First-principles data

Compound & Space group & Case & Method & Remark & Substitution energy [eV] \\
\hline
Pt4S2Se3Te3 & - & Sb substituting for Te (site 1 of 3) in a sheet, 1 in 6 & HSE06+D3(BJ) & doubtful: it includes the strain energy of another functional's geometry & -0.1 \\
weberite-type Ag$_2$Te$_2$O$_7$ & - & Nb incorporated on the Te sublattice ($\mathrm{Nb_{Te}}$) (site 2 of 2), 1/8 substitution & HSE06 hybrid DFT & - & -6.1 \\
TiMo$_2$TaSe$_8$ & Pmm2 & Bi incorporated on the Mo sublattice ($\mathrm{Bi_{Mo}}$) (site 2 of 2), 1/8 substitution & optB88-vdW & doubtful: it includes the strain energy of another functional's geometry & 2.7 \\
ordered Mg$_{0.5}$Hg$_{0.5}$SiAs$_2$ & I-4 & Sb incorporated on the Si sublattice ($\mathrm{Sb_{Si}}$) (site 2 of 2), 1/16 substitution & PET-MAD-S 1.6 (machine-learned potential) & - & 1.2 \\
ScSCl & Pmmn & Sn substituting for Sc, 1 in 8 & r²SCAN+D3(BJ) & - & 5.3 \\
CaF2 & Fm-3m & Cd substituting for Ca, 1 in 16 & DFT-LDA & doubtful: it includes the strain energy of another functional's geometry & 5.7 \\
Sc$_4$BiSb$_2$ & I-42d & Cd incorporated on the Sb sublattice ($\mathrm{Cd_{Sb}}$), 1/8 substitution & r2SCAN meta-GGA & - & 2.0 \\
WNi7 & P-6m2 & Pd substituting for Ni (site 3 of 3), 1 in 21 & DFT (PBEsol) & - & 0.2 \\